DFT results

Q: What does harmonic transition-state theory on rev-vdW-DF2 give for the reaction Ru(dmbd)(CO)3* → Ru(CO)3* + dmbd* on Ru(0001) precovered with 1.3 dmbd per nm² (1.59 nm² cell, dmbd: 2,3-dimethylbutadiene) (remark: this method missed its lab check on clean surfaces' barriers; a lower path may have been missed; only an estimate, as no saddle converged; may be too fast, as any rise to the separated fragments isn't counted)?
A: The log₁₀ of the reaction probability per gas-surface collision at 300 °C, without blocking by the layer is 0.0.

Q: What does harmonic transition-state theory on r2SCAN+rVV10//rev-vdW-DF2 give for the reaction Mo(C6H6)2* → Mo(cyclo[CCHCHCHCHCH])(C6H6)* + H* on Mo(110) precovered with 4.6 NH per nm² (1.75 nm² of surface per periodic cell) (remark: the same calculation in rev-vdW-DF2 missed its lab check on clean surfaces' barriers; any barrier to entering the layer is left out; may be too fast, as any rise to the separated fragments isn't counted)?
A: The log₁₀ of the reaction probability per gas-surface collision at 300 °C, without blocking by the layer is 0.0.